DFT results

At the HSE06+D3 level, a 2D form of RhPoBr [C2/m] (1 monolayer) shows an E_vac − E_CBM of 3.7 eV.
According to PET-OMat-S (machine-learned potential), LaFe2Si [R3m] has a bulk modulus K of 85 GPa.
According to LDA, a 2D form of ordered Zr0.75Ti0.25S2 [R-3m] (1 monolayer) has an E_vac − E_CBM of 5.9 eV.
According to BEEF-vdW, Na4Zn2TiSnS2Se6 [Cm] (remark: doubtful: it includes the strain energy of another functional's geometry) has a heat of formation of -0.9 eV atom⁻¹.
At the r2SCAN level, BaSrZnP2 [Cmc21] shows a cell volume per atom of 27 Å³ per atom.
At the PBEsol level, Mg4IrPdIn2 [P-6m2] shows a DOS near E_F (about ±0.2 eV) of 0.491 states/eV per atom, a G_H of 28.53 GPa, a Young's modulus E in the Hill approximation of 76.96 GPa, an elastic modulus C11 of 145.8 GPa, an elastic modulus C12 of 97.75 GPa and an elastic modulus C13 of 40.33 GPa.
According to HSE06, a neutral Mo-on-Ti antisite defect (Mo(Ti)) in TiMoNi2Al4 [Pmm2] (32-atom supercell, elemental reference states) (remark: doubtful: it includes the strain energy of another functional's geometry) has a formation energy of 0.6 eV.
At the optPBE-vdW level, the (100) surface of VPd5 [Cmmm] (t_film = 7.7 Å) (remark: doubtful) shows a workfunction of 5.1 eV.
According to vdW-DF-cx, a 2D form of AgP2F12 [P-1] (2 monolayers) has a workfunction of 9.6 eV.
At the mTASK level, TiTaO4 [P21/c] shows a magnetic moment per atom of 0.2 Bohr magnetons per atom.
At the MACE-MPA-0 (machine-learned potential) level, the (001) surface of WRu2 [I41/amd] (t_film = 17.6 Å) shows a surface formation energy of 3.0 J m⁻².
According to PBEsol, ScRu2P2 [I4/mmm] has an elastic modulus C33 of 343.0 GPa, an elastic modulus C44 of 71.64 GPa, a Poisson's ratio from the Hill-averaged bulk and shear moduli of 0.290, a longitudinal sound velocity v_l (polycrystalline) of 6.874 km s⁻¹, a transverse wave speed c_T in a polycrystalline solid of 3.737 km s⁻¹ and a Debye temperature derived from elastic moduli of 509.4 K.
At the rev-vdW-DF2 level, N on a lattice site (N(P)) in black elemental phosphorus [Cmce] (1 out of 24) shows a DOS near E_F (about ±0.4 eV) of 0.068 states/eV per atom.
At the r2SCAN level, the (11-20) surface of 2H-BaNiO3 [P63/mmc] (11.2 Å film) shows a surface formation energy of 1.0 J m⁻².
At the HSE06 level, Cu replacing Zn (Cu(Zn)) in ZrAgZn2 [P4/mmm] (1 out of 16) shows an energy of substitution of 0.4 eV.
At the HISS level, the (010) surface of Ni3AgSn2Bi [Cm] (10.4 Å film) (remark: doubtful: it includes the strain energy of another functional's geometry) shows a surface formation energy of 1.0 J m⁻².
According to r2SCAN, a slab cut parallel to the (110) plane of Zr3Fe2Rh (thickness ≈ 9 Å, indexed as {110} in the underlying cubic cell, Co substituted for the outermost Fe) (remark: doubtful) has a workfunction of 4.0 eV.
According to PBEsol, a 2D form of PbAt2 [R-3m] (2 monolayers) has a m_e* of 0.18 m0.
According to r²SCAN+D3(BJ), Se replacing Ag (Se(Ag)) in delafossite silver indium oxide (1 out of 16) has an energy of substitution of 0.8 eV.
At the AM05 level, the (010) surface of titanium monoaluminide [Pmma] (t_film = 5.8 Å) shows a theoretical band gap E_g of 0.0 eV. Experiment gives bulk TiAl (phase not stated) a band gap of 0 eV (metallic, no gap).
According to r2SCAN, a neutral Zr vacancy (12-fold site) in Zr3Co4Ge2Si2 [Immm] (33-atom cell) has an average nearest-neighbor outward relaxation at the defect site of -0.042 Å and a maximum host-atom displacement of 0.160 Å.
According to r2SCAN, Ga replacing Hf (Ga(Hf)) in dihafnium sulfide [P63/mmc] (1 out of 16) has an a of 3.368 Å, a lattice constant c of 11.80 Å, an average distance from the dopant site to its 3 nearest neighbors of 2.758 Å and a relative change in volume per atom of -0.296 %.
At the r²SCAN+rVV10 level, the (010) surface of Ga3BNAs3 [Cm] (5.5 Å film) (remark: doubtful: it includes the strain energy of another functional's geometry) shows a surface formation energy of 0.6 J m⁻².
At the PBEsol level, the (100) surface of Hf2PdSi2 [C2/m] (t_film = 17.9 Å) shows a DOS near E_F (about ±0.2 eV) of 0.450 states/eV per atom.